DFT results

According to r²SCAN+rVV10, the etch step (*Si)(*SiF)2SiF + H2O(g) → (*Si)(*SiF)SiF(OH) + *SiHF (H2O breaking the Si-Si chain bond) on (110)-oriented silicon in which every top surface atom carries one F atom (simulation box with 1.25 nm² in-plane area) (remark: its k-points omit Γ, so the gap may be too wide) has a highest occupied level of the slab (before the step, relative to vacuum) of -7.01 eV and a lowest unoccupied level of the slab (before the step, relative to vacuum) of -5.02 eV.
According to HISS, a Ba_Hf center in monoclinic HfO₂ (space group No. 14) (total magnetic moment 0 μB for q = 0 and 1 μB for q = -1) (remark: a lower electronic state was found; one charge is never the lowest (negative U); the carrier changes its orbital on the way; from an extrapolated curve; such barriers missed their lab check, and real ones can be far lower) has a classical capture barrier from the configuration-coordinate curves (electron capture at charge 0) of 0.00 eV.
At the r²SCAN-D4//ωB97X-D3(BJ) level, the gas-phase dissociative electron attachment e⁻ + ZnMe2(thf) → ZnMe(thf) + CH3⁻ (thf: tetrahydrofuran) (remark: not checked against measurements) shows a thermochemical threshold energy at 0 K of 3.10 eV.
At the rev-vdW-DF2 level, SiHI2 adsorbed on Si-terminated tetragonal MoSi2(112) (remark: some starts fell apart, so it may be short-lived) shows a net Bader charge on the adsorbate of -0.19 e, a work function change on adsorption (one adsorbate per 1.24 nm²) of 0.21 eV and a highest harmonic wavenumber of the adsorbate of 2118 cm-1.
According to HSE06 on r²SCAN geometries, an O atom (neighbours Zn at 2.04 Å (which has 4 O), In at 2.15 Å (5 O), In at 2.18 Å (5 O), In at 2.18 Å (3 O); 2.98 Å from the defect) at an O vacancy holding one H (charge 0; as H on metal; the missing O was bonded to 3 In; nearest metals In at 2.1 Å, In at 2.1 Å, In at 2.2 Å, Zn at 2.9 Å and Ga at 3.5 Å) in melt-quenched amorphous InGaZnO₄ (quench rate 3 K/ps) (remark: a learned potential made the glass; it may ionize in a larger cell; this form is never the stable one in HSE06) has a net s spin on the atom (in its PAW sphere) of 0.009 electrons and a net p spin on the atom (in its PAW sphere) of 0.040 electrons.
According to ωB97M-V//ωB97X-D3(BJ), the gas-phase dissociation FeCp(OH)⁺ → FeCp⁺ + OH (remark: not checked against measurements; a ground state's spin is unsure; spin-contaminated) has a dissociation energy at 0 K of 3.17 eV.
At the HSE06 ΔSCF on r²SCAN geometries level, F on O's site next to Ga on In's site in bixbyite In2O3 (space group Ia-3) (charge +1, on the In site with 6 O at 2.13 to 2.23 Å, atom: F with 3 In at 2.18 to 2.28 Å, 1 Ga at 2.66 Å and 4 O at 2.71 to 2.80 Å, part of the defect) (remark: such values missed their lab check, which had only other elements) shows a core-level F 1s binding-energy shift (relative to F on O's site at charge +1) of -0.23 eV.
At the rev-vdW-DF2 with HSE06 band edges level, a Ti_Ta center in orthorhombic Ta₃N₅ (Wyckoff position 4c, 6-fold coordinated by N, mean distance 2.08 Å, elemental reservoirs) (remark: not checked against measurements) shows a formation energy with Fermi level in mid gap of 0.18 eV and a most stable charge with Fermi level in mid gap of -1 e.